First-principles data

Crystal; System; Theory; Remark; Hf 4f7/2 core ionization energy (relative to the vacuum level of the surface with no adsorbate, calibrated using one experimental peak) [eV]
fluorinated monoclinic HfO2(-111) surface (18.3 F/nm²); "surface Hf atom (bonded to 4 F and 4 O; 2.2 Å below the adsorbate-free surface's top heavy atom) beside intact adsorbed SiH3(NiPr2), coverage 0.76 × 10¹⁴ cm⁻²"; PBEsol ΔSCF on r2SCAN+rVV10 geometries; "its lab check passed, but had no case like this; the surface is metastable, as it has a lower form; its calibration, in a metal, may not carry over; a bond of the surface opens; less sure, as electrons probably drifted into a level that the hole pulls down; less sure for a transition metal in a compound"; 24.35